Computed values

1. Fe2TeSO8F2 (space group C2): PBE0 (remark: not the ground state) calculated VBM–CBM gap 4.23 eV
2. CdInGaO4 (space group Imma), neutral In vacancy, 28-atom cell: GGA-PBE average nearest-neighbor outward relaxation at the defect site 0.157 Å, largest atomic shift in the host crystal 0.201 Å